Simulation summary

Compound  Case  Theory  Remark  ¹⁷O NMR quadrupolar coupling parameter C_Q [MHz]  Electric-field-gradient (EFG) asymmetry η
amorphous In-Ga-Zn oxide (In:Ga:Zn = 3:2:1)  O atom (bonded to 1 In and 2 Ga; 3.04 Å from the defect) at an O vacancy holding one H (charge +1; as H on metal; the missing O was bonded to 2 In, 1 Ga and 1 Zn; nearest metals Ga at 1.9 Å, Zn at 2.5 Å, In at 2.7 Å, In at 3.1 Å and In at 3.6 Å)  r2SCAN  such values missed their lab check; a learned potential made the glass; the sign means little, as η is near 1  3.94  1